Simulation summary

We ran r2SCAN+D3(BJ) on HfTi2S4Se2 (space group P-3m1) and found that its enthalpy of formation is -1.59 eV per atom.

When VHfCN (space group R3m) is calculated with PBEsol, the D(E) averaged from about 0.2 eV below to about 0.2 eV above EF is 0.439 states/eV per atom and the mean carrier speed at the Fermi energy is 4.097 10⁵ m/s.